orthorhombic TaNb2VO8 in C222, No. 21 was studied in PBEsol (remark: doubtful: the cell and its end members may not have kept one structure), where its formation energy referenced to the C222 phases of Nb3VO8 and Ta3VO8 equals -1.149 meV/atom.